{"formula": "HfCu2Zn2", "sg": "Pmmn, no. 59", "xc": "DFT-r2SCAN", "minimum copper–zinc bond distance d_min [Å]": 2.43, "minimum hafnium–copper bond distance d_min [Å]": 2.84}
{"formula": "CaLa5Y6", "sg": "C2/m, no. 12", "xc": "DFT-r2SCAN", "per-atom electron population of the occupied La(5d) states": 2.5, "EF-referenced center of mass of the occupied La 5d partial DOS [eV]": -1.01, "per-atom electron population of the occupied La(4f) states": 0.1, "EF-referenced center of mass of the occupied La 4f partial DOS [eV]": -0.66, "per-atom electron population of the occupied Y(4d) states": 1.9, "EF-referenced center of mass of the occupied Y 4d partial DOS [eV]": -0.95}
{"formula": "W2NCl8", "sg": "P-1, no. 2", "xc": "r²SCAN+U+rVV10", "unsigned on-site spin magnetic moment (W, w/ SOC) [μ_B]": 0.25, "unsigned on-site spin magnetic moment (N, w/ SOC) [μ_B]": 0.22, "total spin moment M_spin with spin–orbit coupling (SOC) [μB per formula unit]": 0.97}
{"formula": "Ca3Pd2Ga7", "sg": "R-3m, no. 166", "xc": "DFT-r2SCAN", "CIELAB lightness L*": 82, "a* (CIELAB colour)": -1, "CIE b*": 8, "chroma (C*ab)": 8}
{"formula": "Li3Pm2YTe6", "sg": "C2/m, no. 12", "xc": "r²SCAN+rVV10", "electron effective mass along a [m₀]": 0.37, "conduction-band effective mass along b [m₀]": 0.37, "electron effective mass perpendicular to the ab plane [m₀]": 0.46}
{"formula": "C10H14N2O3", "sg": "P-1, no. 2", "xc": "r²SCAN+rVV10", "m*h (27° off [110]) [m₀]": 2.5, "m*h (3° off [1−10]) [m₀]": 7.3}
{"formula": "Mg6In2Al", "sg": "P-62m", "xc": "DFT-r2SCAN", "E_form [eV per atom]": -0.09}
{"formula": "Y4CBiSb", "sg": "Cmcm, no. 63", "xc": "r²SCAN+rVV10", "relative change in magnetic moment per unit volumetric strain, (dM/M)/(dV/V)": -2.26, "bulk modulus B [GPa]": 70.6}
{"formula": "Ag5Au", "sg": "Amm2, no. 38", "xc": "DFT-r2SCAN", "CIELAB lightness L*": 96, "a* (CIELAB colour)": -5, "CIE b*": 12, "chroma (C*ab)": 13}
{"formula": "YAuAl4", "sg": "Cmcm, no. 63", "xc": "DFT-r2SCAN", "volume-normalised absorption cross-section of a small spherical particle in water over 400–700 nm [μm²/μm³]": 10, "volume-normalised absorption cross-section of a small spherical particle in water over 700–1350 nm [μm²/μm³]": 4.0}
{"formula": "La2Bi7O14", "sg": "P1, no. 1", "xc": "r²SCAN+rVV10", "minimum bismuth–oxygen bond distance d_min [Å]": 2.06, "minimum lanthanum–oxygen bond distance d_min [Å]": 2.32}
{"formula": "C26H20N2S6", "sg": "P-1, no. 2", "xc": "r²SCAN+rVV10", "nitrogen electric field gradient (Vzz) [×10²¹ V/m²]": -5.58, "nitrogen electric field gradient (EFG) asymmetry parameter": 0.17, "N quadrupolar coupling constant CQ (absolute value) [MHz]": 2.76, "highest N NQR frequency [MHz]": 2.19}
{"formula": "Sr3Ce2UN6", "sg": "C2/m, no. 12", "xc": "DFT-r2SCAN", "spin polarisation P(EF) [%]": 98}
{"formula": "MnCuZnGa", "sg": "Pmmm, no. 47", "xc": "DFT-r2SCAN", "DOS at the Fermi level [per eV per atom]": 0.26}
{"formula": "Rb2Bi2S3F2", "sg": "C2/m", "xc": "r²SCAN shifted to the HSE06 gap + SOC", "zero-frequency electronic refractive index": 2.82, "electronic contribution to the dielectric constant": 7.96, "n(589 nm)": 3.54, "Δn (long-wavelength limit)": 0.962, "Δn at 589 nm": 1.887, "energy at which direct absorption first reaches 1 per micrometre [eV]": 1.42}
{"formula": "HfZrC", "sg": "C2/m, no. 12", "xc": "DFT-r2SCAN", "plasma frequency [eV]": 3.85, "root-mean-square Fermi velocity [×10⁵ m/s]": 4.05, "product of resistivity and mean free path [×10⁻¹⁶ Ω m²]": 14.6, "lowest plasma frequency ωp [eV]": 3.11, "largest principal plasma frequency [eV]": 4.24, "best-axis ρλ [×10⁻¹⁶ Ω m²]": 12.4}